With PBE+D3(BJ), we obtain for a two-dimensional (2D) nanosheet of Bi1 Sb1 Te3 (space group R3m) (3 layers) a hole effective mass (harmonic mean over directions) of 0.377 m₀.
Calculations on Hf_Nb (site 3 of 5) in C2 N3 Nb5 (space group Cm) (1 in 15) with DFT (PBE) yield an a-axis length of 7.761 angstrom, a cell parameter along the b axis of 3.009 angstrom, a c of 10.07 angstrom, an average bond length at the dopant site (6 nearest neighbors) of 2.289 angstrom and a lattice volume change on a per-atom basis of 0.780 %.
With DFT-LDA, we obtain for a two-dimensional (2D) nanosheet of Bi2 S1 Se1 Te1 (space group R3m) (1 layer) an energy of cleavage of 0.28 J m-2.
Calculations on Cd4Se3Te (space group P4/mmm) with r2SCAN meta-GGA (remark: doubtful: the average over energy may be far from the value at the Fermi level itself, and can even change the other way) yield a density of states N(E) averaged over approximately E_F ± 0.4 eV of 0.221 states/eV per atom.